First-principles data

formula & case & theory & remark & (0/-1) charge transition level above the VBM of In0.5Ga0.5As [eV] & CTL (0/-1) depth below the In0.5Ga0.5As CBM [eV] & thermodynamic transition level ε(0/-1) relative to the valence band maximum of amorphous Al2O3 [eV] & CTL (0/-1) depth below the a-Al2O3 CBM [eV] \\
\hline
In on Al's site near the interface of Al2O3 on As-terminated In0.5Ga0.5As(001) & located 0.4 Å into the amorphous Al2O3 film from interface 1, the upper As-terminated (001) In0.5Ga0.5As surface, bonded to 4 O atoms & HSE06 & one site in one model; one charge is only metastable; the glass itself may hold the carrier; includes a wider rearrangement of the stack; not converged with the cell's size; this method missed its lab check & 0.69 & -0.17 & 4.74 & 0.70 \\